Formula & Space group & Case & Method & Remark & Result \\
\hline
gaseous VO(OiPr)3 & - & name: triisopropoxooxovanadium & binary-encounter-Bethe (BEB) theory on Hartree-Fock orbitals with an ωB97M-V threshold & not checked against measurements; Hartree-Fock's electronic state may differ from DFT's & 70 eV total electron ionisation (EI) cross-section 30.7 Å²; 100 eV total electron ionisation (EI) cross-section 30.8 Å²; 200 eV total electron ionisation (EI) cross-section 25.5 Å²; 500 eV total electron ionisation (EI) cross-section 15.5 Å²; 1000 eV total electron ionisation (EI) cross-section 9.50 Å² \\
loss of H from cyclo[C(C(C)(CH$_3$))CCC(CH)CHCH]* to the surface, giving cyclo[C(C(C)(CH$_3$))CCC(C)CHCH]* + H*, on Ru(0001) & - & - & harmonic transition-state theory on optB88-vdW//rev-vdW-DF2 & the same calculation in rev-vdW-DF2 missed its lab check on barriers & lg(k$_{fwd}$/s⁻¹) at 200 °C 8.3; lg(k$_{fwd}$/s⁻¹) at 300 °C 9.2; lg(k$_{fwd}$/s⁻¹) at 400 °C 9.8; log10 of the reverse rate coefficient in s⁻¹ per surface site at 300 °C, for unit coverages of the reacting species 8.0 \\
bare W(110) & - & reaction Mo(CO)6 → Mo(CO)5* + CO* at a full inhibitor layer of octylphosphonic acid (bound by OctPO3H2 → PC8H18O3* + ½ H2; 5.4 per nm²), less one molecule per cell,, 1.48 nm² cell, gas at 10 Pa & transition-state theory on optB88-vdW//r2SCAN+rVV10 & not checked against measurements; from a constrained structure, not a true saddle; the final products' energy is unknown; the inhibitors move aside, over an unknown barrier; the reference layer relaxed to a lower form; the top may be a constrained point on the way into the layer; with estimated vibrations & log10 of the site-normalised net rate (s⁻¹) at 150 °C, parallel reactions not considered -42.8; log10 of the site-normalised net rate (s⁻¹) at 250 °C, parallel reactions not considered -34.8; log10 of the site-normalised net rate (s⁻¹) at 350 °C, parallel reactions not considered -29.2 \\
the aqueous equilibrium [RuF(H2O)5]²⁺ + F⁻ ⇌ [RuF2(H2O)4]⁺ + H2O & - & - & PBE0-D3(BJ)/SMD//B3LYP-D4 with 12 explicit outer waters & the same calculation in ωB97M-V/SMD missed its lab check; the method's mean absolute error on like measurements is 2.2 log units & lg K for complex formation at 25 °C 1.4 \\
amorphous In-Ga-O with In:Ga = 3:1 & - & O atom (bonded to 3 In at 2.05 to 2.15 Å), pristine, quenched model 1 & DFT (r2SCAN) & such values missed their lab check; a learned potential made the glass & ¹⁷O quadrupolar coupling constant C_Q 3.26 MHz; quadrupolar asymmetry parameter η$_Q$ 0.07 \\
vdW heterobilayer (top layer PtSe$_2$, bottom layer GaSe, parallel orientation, AbbA CaB stacking) & - & stacking sequence read from the bottom up, capital letters denote anions, lattice-matched by strain & optB86b-vdW & not checked against measurements & electrostatic potential step Δφ across the slab (vacuum above minus below) -115.1 mV; interlayer shear frequency ω$_S$ in the rigid-layer model 14.6 cm^-1; rigid-layer breathing mode frequency 25.4 cm^-1 \\
Ta substituting for Ti at the (011) twin boundary in C54 TiSi$_2$ & - & 3.53 solute atoms nm⁻², cell setting with a shortest and c longest & PBEsol + Landauer transport & the same calculation in r2SCAN missed its lab check on pure metals' clean boundaries; the solute hardly binds there; the solute's site lies off the boundary plane; may not be converged & ΔRA relative to the clean boundary 0.264 fΩ m²; Sharvin-corrected specific resistance 1.05 fΩ m²; R̄ 39.0 %; Landauer conductance per unit cross-sectional area 0.3727 ×10¹⁵ S/m² \\
Pca2_1 ZrO$_2$:Sn with 3.12% Sn on the cation sublattice and 3.12% uncompensated O vacancies on the O sublattice & - & zero stress, one Zr$_{31}$SnO$_{62}$ SQS supercell, coherent switching, oxygen moving across the cation planes, Pbcm pathway & DFT-PBEsol & not checked against measurements & energy barrier for polarization reversal 120.6 meV per formula unit; energy of the polarization-reversed state with respect to the starting state, for a fixed dopant arrangement 14.3 meV per formula unit; P$_s$ along c (ΔP/2) 65.6 μC/cm2 \\
Pt & Fm-3m & interstitial Cl, under 1 bar each of HCl and H2, if no compound forms & DFT (r2SCAN) & not checked against measurements; run without spin, though r2SCAN would give the crystal moments; the small cell strains the interstitial, raising its energy & base-10 logarithm of the solid solubility of chlorine at 100 °C in atoms per matrix atom -89.7; base-10 logarithm of the solid solubility of chlorine at 400 °C in atoms per matrix atom -52.1; base-10 logarithm of the solid solubility of chlorine at 800 °C in atoms per matrix atom -34.5 \\
clean ($\bar{1}$11)-oriented slab of monoclinic HfO$_2$ & - & etch step PF3(g) → F (on 1 Hf) + PF2 (on 2 Hf and 1 O) (PF3 breaking its P-F bond), lateral cell area of 1.31 nm² & RPBE//r2SCAN+rVV10 & not checked against measurements & reaction energy ΔE$_r$ from the isolated reactants to the product -0.17 eV \\
aqueous Ge–H oxidation of Ge, modeled by the cluster GeH(GeH$_3$)(OH)-H, with HO$_2$⁻ as the oxidizing agent & - & 1 M etchant, +3 explicit H2O, multi-step oxidation & ωB97M-V/SMD//B3LYP-D4 & this method missed its lab check; probably too high, as this functional overestimates saddles with a long O-O bond; ωB97M-V's barriers for Ge and SiGe are far above those from measured etch rates & ΔG‡ at 25 °C (maximum rise in G from the reactants or any prior minimum) 112.1 kJ mol⁻¹; log10 of the reaction rate per bond in 1/s from the Eyring equation at 25 °C with 1 M etchant -6.8; log k$_2$ (Eyring, per bond, k$_2$ in M⁻¹ s⁻¹, 25 °C, infinite dilution) -6.8 \\
InGaZnO$_4$ in a low-density amorphous state at 5.24 g/cm³ & - & O atom (bonded to 2 In and 1 Zn at 1.89 to 2.06 Å), pristine, quenched model 3 & HSE06 on r2SCAN geometries & such values missed their lab check; a learned potential made the glass & ¹⁷O quadrupolar coupling constant C_Q 4.22 MHz \\
Ge on Ga's site in free-standing monolayer GaSe & - & - & rev-vdW-DF2 & - & ground-state charge for electron chemical potential at midgap 1 e \\
atomic N adsorbed on bare Ti(0001) & - & coverage 0.84 per nm² & RPBE & the slab's magnetism is unchecked & min. d(N–Ti), adsorbate N to surface Ti 1.91 Å \\
the reaction Mo(PF2)(PF3)* → Mo(PF2)* + PF3* on Mo(110) & - & - & rev-vdW-DF2 & this method missed its lab check; no saddle was found on the path & E$_a$ along the proposed path (from the adsorbed reactant) 0.47 eV \\
N on O's site in amorphous In-Ga-Zn oxide (In:Ga:Zn = 4:2:3) & - & at an O site originally bonded to Ga at 1.85 Å, In at 2.09 Å, In at 2.14 Å, Fermi level at the conduction band minimum, against ½N2 and ½O2 & DFT (r2SCAN) & a learned potential made the glass; not checked against measurements, and a related check on crystals missed; a single hole may be bound too weakly; one site in one model & ΔE$_f$ (charge 0) 4.57 eV \\